At the binary-encounter-Bethe (BEB) theory on Hartree-Fock orbitals with an ωB97M-V threshold level, gaseous PtI (name: platinum monoiodide) (remark: not checked against measurements; its ionization threshold is unsure; Hartree-Fock's electronic state may differ from DFT's) shows a total electron-impact ionization cross section at 70 eV of 12.0 Å², a total electron-impact ionization cross section at 100 eV of 11.3 Å², a total electron-impact ionization cross section at 200 eV of 8.63 Å², a total electron-impact ionization cross section at 500 eV of 4.97 Å² and a total electron-impact ionization cross section at 1000 eV of 2.99 Å².
According to binary-encounter-Bethe (BEB) theory on Hartree-Fock orbitals with an ωB97M-V threshold, gaseous SiMe2 (name: dimethylsilicon) (remark: not checked against measurements) has a total electron-impact ionization cross section at 70 eV of 9.83 Å², a total electron-impact ionization cross section at 100 eV of 9.25 Å², a total electron-impact ionization cross section at 200 eV of 7.00 Å², a total electron-impact ionization cross section at 500 eV of 3.96 Å² and a total electron-impact ionization cross section at 1000 eV of 2.36 Å².
According to binary-encounter-Bethe (BEB) theory on Hartree-Fock orbitals with an ωB97M-V threshold, gaseous Ru(allyl)Br(CO) (name: (allyl)bromo(carbonyl)ruthenium) (remark: not checked against measurements; Hartree-Fock's electronic state may differ from DFT's) has a total electron-impact ionization cross section at 70 eV of 18.3 Å², a total electron-impact ionization cross section at 100 eV of 17.9 Å², a total electron-impact ionization cross section at 200 eV of 14.4 Å², a total electron-impact ionization cross section at 500 eV of 8.59 Å² and a total electron-impact ionization cross section at 1000 eV of 5.24 Å².
At the binary-encounter-Bethe (BEB) theory on Hartree-Fock orbitals with an ωB97M-V threshold level, gaseous NiMe (name: methylnickel) (remark: not checked against measurements; Hartree-Fock's electronic state may differ from DFT's) shows a total electron-impact ionization cross section at 70 eV of 6.27 Å², a total electron-impact ionization cross section at 100 eV of 6.11 Å², a total electron-impact ionization cross section at 200 eV of 5.05 Å², a total electron-impact ionization cross section at 500 eV of 3.19 Å² and a total electron-impact ionization cross section at 1000 eV of 2.03 Å².
According to binary-encounter-Bethe (BEB) theory on Hartree-Fock orbitals with an ωB97M-V threshold, gaseous ZrF4(PMe3) (name: tetrafluoro(trimethylphosphine)zirconium) (remark: not checked against measurements; Hartree-Fock's electronic state may differ from DFT's) has a total electron-impact ionization cross section at 70 eV of 17.2 Å², a total electron-impact ionization cross section at 100 eV of 17.6 Å², a total electron-impact ionization cross section at 200 eV of 15.1 Å², a total electron-impact ionization cross section at 500 eV of 9.43 Å² and a total electron-impact ionization cross section at 1000 eV of 5.87 Å².
According to binary-encounter-Bethe (BEB) theory on Hartree-Fock orbitals with an ωB97M-V threshold, gaseous SnHEt3 (name: triethylhydridotin) (remark: not checked against measurements) has a total electron-impact ionization cross section at 70 eV of 21.4 Å², a total electron-impact ionization cross section at 100 eV of 20.5 Å², a total electron-impact ionization cross section at 200 eV of 15.9 Å², a total electron-impact ionization cross section at 500 eV of 9.12 Å² and a total electron-impact ionization cross section at 1000 eV of 5.47 Å².
At the binary-encounter-Bethe (BEB) theory on Hartree-Fock orbitals with an ωB97M-V threshold level, gaseous Pd(PF3)2 (name: bis(trifluorophosphine)palladium) (remark: not checked against measurements; Hartree-Fock's electronic state may differ from DFT's) shows a total electron-impact ionization cross section at 70 eV of 14.3 Å², a total electron-impact ionization cross section at 100 eV of 15.2 Å², a total electron-impact ionization cross section at 200 eV of 13.7 Å², a total electron-impact ionization cross section at 500 eV of 8.97 Å² and a total electron-impact ionization cross section at 1000 eV of 5.69 Å².
According to binary-encounter-Bethe (BEB) theory on Hartree-Fock orbitals with an ωB97M-V threshold, gaseous IrMeCl3 (name: trichloro(methyl)iridium) (remark: not checked against measurements; Hartree-Fock's electronic state may differ from DFT's) has a total electron-impact ionization cross section at 70 eV of 16.4 Å², a total electron-impact ionization cross section at 100 eV of 16.0 Å², a total electron-impact ionization cross section at 200 eV of 12.8 Å², a total electron-impact ionization cross section at 500 eV of 7.50 Å² and a total electron-impact ionization cross section at 1000 eV of 4.55 Å².
According to binary-encounter-Bethe (BEB) theory on Hartree-Fock orbitals with an ωB97M-V threshold, gaseous AlMe2(Me-amd) (name: (N,N'-dimethylacetamidinato)dimethylaluminium) (remark: not checked against measurements) has a total electron-impact ionization cross section at 70 eV of 22.7 Å², a total electron-impact ionization cross section at 100 eV of 22.1 Å², a total electron-impact ionization cross section at 200 eV of 17.5 Å², a total electron-impact ionization cross section at 500 eV of 10.2 Å² and a total electron-impact ionization cross section at 1000 eV of 6.16 Å².
At the binary-encounter-Bethe (BEB) theory on Hartree-Fock orbitals with an ωB97M-V threshold level, gaseous Al(OMe) (name: methoxoaluminium) (remark: not checked against measurements) shows a total electron-impact ionization cross section at 70 eV of 7.54 Å², a total electron-impact ionization cross section at 100 eV of 7.20 Å², a total electron-impact ionization cross section at 200 eV of 5.61 Å², a total electron-impact ionization cross section at 500 eV of 3.26 Å² and a total electron-impact ionization cross section at 1000 eV of 1.97 Å².
According to binary-encounter-Bethe (BEB) theory on Hartree-Fock orbitals with an ωB97M-V threshold, gaseous AgCl(CNMe) (name: chloro(methyl isocyanide)silver) (remark: not checked against measurements; Hartree-Fock's electronic state may differ from DFT's) has a total electron-impact ionization cross section at 70 eV of 14.4 Å², a total electron-impact ionization cross section at 100 eV of 14.2 Å², a total electron-impact ionization cross section at 200 eV of 11.5 Å², a total electron-impact ionization cross section at 500 eV of 6.97 Å² and a total electron-impact ionization cross section at 1000 eV of 4.28 Å².
According to binary-encounter-Bethe (BEB) theory on Hartree-Fock orbitals with an ωB97M-V threshold, gaseous Ru(CO)3(PF3) (name: tricarbonyl(trifluorophosphine)ruthenium) (remark: not checked against measurements; Hartree-Fock's electronic state may differ from DFT's) has a total electron-impact ionization cross section at 70 eV of 16.6 Å², a total electron-impact ionization cross section at 100 eV of 17.3 Å², a total electron-impact ionization cross section at 200 eV of 15.2 Å², a total electron-impact ionization cross section at 500 eV of 9.72 Å² and a total electron-impact ionization cross section at 1000 eV of 6.10 Å².